Calculations on cubic Ni-Cu-Ga-Al compound NiCuGaAl [F4̄3m, no. 216] with HSE06 yield a calculated band gap of 0.00 eV.
With HSE06, we obtain for monoclinic In₃GaAlSb₅ (indium gallium aluminum antimonide) [Cm, no. 8] (at 4 GPa) a calculated band gap of 1.16 eV.
With OFR2, we obtain for tetragonal Li₂ZnSiSe₄ [I4̄, no. 82] a calculated band gap of 2.92 eV.
Calculations on CoCrF6 [R-3] with r²SCAN (remark: not the ground state; doubtful: the run may have ended in a false, metastable or unconverged electronic or spin state) yield a calculated band gap of 0.00 eV.